At the PBE0-D3(BJ) level, gaseous Zr(OMe)4(NH3) shows a dipole moment of 1.68 D, a highest occupied molecular orbital eigenvalue, ε_HOMO of -7.11 eV, a calculated ε_LUMO − ε_HOMO of 6.71 eV, a zero-point vibrational correction of 531.8 kJ/mol, a S⦵(298 K) of 598 J/(mol K) and a harmonic ν̃ of the most intense IR band of 1190 1/cm. According to ωB97M-V without VV10//ωB97X-D3(BJ), gaseous Al(PH3) (name: (phosphine)aluminium) has a dipole moment of 2.10 D. At the ωB97X-D3(BJ) level, gaseous RuH2(cymene) (cymene: p-cymene) shows a dipole moment of 3.39 D. At the ωB97M-V without VV10//ωB97X-D3(BJ) level, gaseous Ti(NH2)(NMe2)2 (name: amidobis(dimethylamido)titanium) shows a dipole moment of 0.14 D. According to scalar-relativistic r²SCAN, a free pair of neutral bromine and tellurium atoms (most stable electronic state found, plus sign indicates excess positive charge on the Te side) has a permanent dipole moment (PDM) at R = 1.3 Å of -2.24 D, a permanent dipole moment (PDM) at R = 1.4 Å of -2.19 D, a permanent dipole moment (PDM) at R = 1.5 Å of -2.06 D, a permanent dipole moment (PDM) at R = 1.6 Å of -1.86 D, a permanent dipole moment (PDM) at R = 1.8 Å of -1.34 D and a permanent dipole moment (PDM) at R = 2 Å of -0.72 D. At the PBE0-D3(BJ) level, gaseous Sb(tBu)3 shows a dipole moment of 0.90 D, a highest occupied molecular orbital eigenvalue, ε_HOMO of -5.87 eV, a calculated ε_LUMO − ε_HOMO of 5.63 eV, a zero-point vibrational correction of 956.5 kJ/mol, a S⦵(298 K) of 560 J/(mol K) and a harmonic ν̃ of the most intense IR band of 3012 1/cm. According to scalar-relativistic r²SCAN, a free pair of neutral zinc and cadmium atoms (most stable electronic state found, plus sign indicates excess positive charge on the Cd side) has a permanent dipole moment (PDM) at R = 0.8 Å of -1.18 D, a permanent dipole moment (PDM) at R = 0.9 Å of -0.70 D, a permanent dipole moment (PDM) at R = 1 Å of -0.41 D, a permanent dipole moment (PDM) at R = 1.1 Å of 0.01 D, a permanent dipole moment (PDM) at R = 1.2 Å of -0.11 D and a permanent dipole moment (PDM) at R = 1.3 Å of -0.02 D. According to ωB97X-D3(BJ), gaseous Zn(C2H5)(acac) (acac: acetylacetonate) has a dipole moment of 3.21 D. At the rev-vdW-DF2 level, gaseous Sn(C9H15N2Si)Cl3 (C9H15N2Si has SMILES Cc1cccc([N-][Si](C)(C)C)n1) (from the crystal with space group P-1, 4 formula units per primitive cell) shows a dipole moment of 6.42 D, an average Sn–Cl bond length of 2.362 Å and an average Sn–N bond length of 2.199 Å. At the PBE0-D3(BJ) level, gaseous CrO2H2 shows a dipole moment of 2.05 D, a highest occupied molecular orbital eigenvalue, ε_HOMO of -9.90 eV, a calculated ε_LUMO − ε_HOMO of 5.54 eV, a zero-point vibrational correction of 55.2 kJ/mol, a S⦵(298 K) of 266 J/(mol K) and a harmonic ν̃ of the most intense IR band of 1159 1/cm. According to ωB97M-V without VV10//ωB97X-D3(BJ), gaseous CoF3 (name: cobalt trifluoride) has a dipole moment of 0.01 D. At the scalar-relativistic r²SCAN level, an isolated pair of neutral Ne and Te atoms (lowest electronic state found, positive if the Te end is positive) shows a permanent dipole moment (PDM) at R = 3 Å of -0.24 D and a permanent dipole moment (PDM) at R = 3.25 Å of -0.13 D. At the PBE0-D3(BJ) level, gaseous TiBr3 shows an electric dipole moment of 0.01 D, an orbital energy of the HOMO, ε_HOMO of -7.65 eV, a calculated HOMO–LUMO separation of 4.44 eV, a vibrational energy at 0 K of 7.3 kJ/mol and a standard absolute entropy, 298 K of 362 J/(mol K). At the ωB97M-V without VV10//ωB97X-D3(BJ) level, gaseous SiH3(iPr) (name: isopropylsilane) shows a dipole moment of 0.87 D. According to PBE0-D3(BJ), gaseous Ge(allyl)2 has a dipole moment of 0.66 D, a highest occupied molecular orbital eigenvalue, ε_HOMO of -6.04 eV, a calculated ε_LUMO − ε_HOMO of 5.53 eV, a zero-point vibrational correction of 369.5 kJ/mol, a S⦵(298 K) of 387 J/(mol K) and a harmonic ν̃ of the most intense IR band of 1696 1/cm. At the ωB97X-D3(BJ) level, gaseous IrH(SiHCl2)(MeCp) shows a dipole moment of 3.20 D.